{"formula": "TlPtF6", "sg": "R-3, rhombohedral", "xc": "r2SCAN+SOC", "valence spin splitting [meV]": 0.00, "valence spin splitting coefficient α [eV Å]": 0.00, "conduction spin splitting [meV]": 0.00, "conduction spin splitting coefficient α [eV Å]": 0.00}
{"formula": "K2CeBr4Cl2", "sg": "C2/m, monoclinic", "xc": "r2SCAN+SOC", "valence spin splitting [meV]": 0.00, "valence spin splitting coefficient α [eV Å]": 0.00, "conduction spin splitting [meV]": 0.00, "conduction spin splitting coefficient α [eV Å]": 0.00}
{"formula": "C3H8CaNO7P", "sg": "P21, monoclinic", "xc": "r2SCAN+SOC", "valence spin splitting [meV]": 0.00, "conduction spin splitting [meV]": 0.00}
{"formula": "FeGa3", "sg": "P42/mnm, tetragonal", "xc": "r2SCAN+SOC", "valence spin splitting [meV]": 0.00, "valence spin splitting coefficient α [eV Å]": 0.00, "conduction spin splitting [meV]": 0.00, "conduction spin splitting coefficient α [eV Å]": 0.00}